The etch step (*Si)2(*SiH)SiH + HCl(g) → (*Si)2(*SiH)SiCl + H2(g) (HCl replacing H) on silicon (100)-(2×1) with a single hydrogen on each dimer atom (1.18 nm² slab cell) was studied in ωB97M-V//r²SCAN+rVV10 with a CCSD(T) cluster correction (remark: not checked against measurements), where its adsorption energy of the unreacted molecule (negative = exothermic) equals -0.18 eV, its energy of reaction between the separated reactants and the separated products equals -0.77 eV, its E(adsorbed products) − E(separated reactants) equals -0.83 eV and its energy change on desorption of the gaseous product equals 0.05 eV.

Within HSE06-D3(BJ)//r²SCAN+rVV10, the reaction O-H* + RuCp2 → O-Ru(C5H5)* + CpH (first ligand exchange) on SiO₂(101) surface (α-cristobalite) bearing 4.9 OH/nm² as single silanols (in-plane supercell area 1.63 nm²) (remark: not checked against measurements) is found to have a precursor-state adsorption energy before reaction (negative = bound) of -0.89 eV, an E(separated products) − E(separated reactants) of 2.22 eV, an overall reaction energy at the best site found, separated reactants to separated products of 1.97 eV, a reaction energy excluding product desorption (separated reactants to adsorbed products) of 0.58 eV and a ΔE_des of the gaseous product of 1.64 eV.